Calculated properties

1. LuYAl2O6 [Imm2]: DFT (LDA) harmonic average of the effective mass of holes over crystal directions 1.025 m_0
2. Te₆O₁₁Br₂ [Cmcm, orthorhombic], sheared by +1.5% between the [001] and [010] axes: DFT (r2SCAN) harmonic average of the effective mass of holes over crystal directions 1.119 m_0, E_strained − E_unstrained 0.290 meV/atom, shear stress component 0.351 GPa
3. Ba₂BiNbO₆ [Amm2, orthorhombic]: DFT-PBE (remark: doubtful) harmonic average of the effective mass of holes over crystal directions 0.232 m_0
4. BaAl₂TiO₆ [P4/mmm, tetragonal]: DFT-PBEsol harmonic average of the effective mass of holes over crystal directions 1.787 m_0